At the r2SCAN meta-GGA level, N-vacancy defect near the interface of an amorphous Al2O3 film on amorphous Si3N4 (5.2 Å from interface 2 on the amorphous Si3N4 side, bonded to 3 Si atoms, EF at the valence-band top of amorphous Si3N4, relative to molecular N2) (remark: one site in one model; the defect moves or rebonds away from this site; its rebonding leaves an atom further out short of a bond; not converged with the cell's size; not checked against measurements) shows a defect formation energy in charge state +3 of -1.08 eV.

At the RPBE//r²SCAN+rVV10 level, the etch step (*Si)GeH3 + *Ge-H → *Si + *Ge + GeH4(g) (GeH4 leaving, with a neighbour's H; once the site has reacted with 2 H2) on (100)-oriented Si0.5Ge0.5 with a 2×1 surface whose dimer atoms each carry one H (reacting Ge initially has nearest neighbors H at 1.53, 1.53 and 1.54 Å and Si at 2.40 Å and loses its bond to the one at 2.40 Å, 1.22 nm² cell) (remark: r2SCAN+rVV10 missed its lab check on barriers; may include the relief of strain in an etched pit; one random arrangement of the alloy) shows a transition-state energy relative to the adsorbed products of 0.87 eV.

According to ωB97X-D3(BJ), the gas-phase protolysis Co(acac)2 + HI → Co(acac)I + Hacac (Hacac: acetylacetone (enol), acac: acetylacetonate) has a ΔS‡(298 K, 1 bar), quartet surface, from separated reactants of -142.0 J/(mol K) and a ZPVE correction to ΔH‡ (quartet path, separated-reactant reference) of 7.7 kJ mol⁻¹.

At the r2SCAN meta-GGA level, a Ge dangling bond (backed by two Ge and one Si) with added F near the interface of SiO2 on relaxed Si0.25Ge0.75(001) (in the Si0.25Ge0.75, 0.5 Å away from interface 2) (remark: one site in one model; shallow levels aren't counted; a lower structure may be missing) shows a q (E_VBM ≤ EF ≤ E_CBM, Si0.25Ge0.75) of 0.00 e.